Within transition-state theory on r2SCAN+rVV10 (no better than guessing on published processes), the initial uptake of HfCl4 after the inhibitor pentanenitrile (100 Pa; a full layer wherever it stays) on clean W(110) compared with amorphous SiO<sub>2</sub> with an OH density of 4.1 nm⁻² (p<sub>precursor</sub> = 10 Pa) (remark: this method missed its lab check on sticking probabilities; first steps on ideal surfaces, not a film's selectivity; one patch of a glass that a learned potential made; the limits are for a further step that takes 1 s or no time; the slab has a lower form; this approach missed its lab check on selectivity; uptake on W(110) is rough) is found to have a lower bound on log10(r<sub>uptake</sub> on W(110) / r<sub>uptake</sub> on SiO<sub>2</sub>) at 150 °C of -6.4, a lower bound on log10(r<sub>uptake</sub> on W(110) / r<sub>uptake</sub> on SiO<sub>2</sub>) at 250 °C of -8.6, a lower bound on log10(r<sub>uptake</sub> on W(110) / r<sub>uptake</sub> on SiO<sub>2</sub>) at 350 °C of -10.0, an upper estimate of log10 of the uptake rate on W(110) relative to SiO<sub>2</sub> at 150 °C of -2.7, an upper estimate of log10 of the uptake rate on W(110) relative to SiO<sub>2</sub> at 250 °C of -3.0 and an upper estimate of log10 of the uptake rate on W(110) relative to SiO<sub>2</sub> at 350 °C of -3.2.